Within optB88-vdW//rev-vdW-DF2, the reaction Mo(cyclo[CCHCHCHCH])CpCl2* → MoCpCl2* + cyclo[CCHCHCHCH]* on Mo(110) (remark: this method puts whole depositions too far uphill) is found to have a reaction energy (each species adsorbed separately) of 0.52 eV.